{"formula": "gaseous W(CO)5(PH3)", "case": "name: pentacarbonyl(phosphine)tungsten", "xc": "ωB97M-V//ωB97X-D3(BJ)", "C 2p share of the extra electron's orbital in the fragmented anion [%]": 44, "O 2p share of the extra electron's orbital in the fragmented anion [%]": 19, "W 5d share of the extra electron's orbital in the fragmented anion [%]": 18, "P 3p share of the extra electron's orbital in the fragmented anion [%]": 6, "share of the extra electron's orbital in the fragmented anion that lies outside the free atoms' occupied shells [%]": 7, "root-mean-square radius of the extra electron's orbital in the fragmented anion [Å]": 2.4}